| Formula | Case | Method | Remark | ¹⁷O NMR quadrupolar coupling parameter C_Q [MHz] |
|---|---|---|---|---|
| am-InGaZnO4 | O atom (bonded to 3 In and 1 Zn; 3.41 Å from the defect) at interstitial H (charge -1; as a hydroxyl; nearest metals Zn at 2.6 Å, Zn at 2.7 Å, In at 2.7 Å, Ga at 3.1 Å and Ga at 3.3 Å) | LAK on r2SCAN geometries | such values missed their lab check; a learned potential made the glass; metals trap two of the electrons, and in HSE06 such forms are almost never as stable as charge +1; includes a lasting rearrangement of the glass | 0.76 |